| Formula | Theory | Valence band offset E_v(CaZrO3) − E_v(AlInP2) [eV] | Conduction band offset E_c(CaZrO3) − E_c(AlInP2) [eV] |
|---|---|---|---|
| film of CaZrO3(001) on AlInP2(100) [zincblende (110)] | r2SCAN+rVV10 with HSE06 band edges | -3.01 | 0.434 |